MACE-MPA-0 (machine-learned potential) gives rhombohedral ZnMoF6 in No. 148 a volume per atom of 15 Å³/atom. HLE17 predicts that trigonal In2B4PSb5 in No. 156 (-0.75% biaxial strain in the (0001) plane) has a density of states within about 0.4 eV of the Fermi energy of 0.323 states/eV per atom.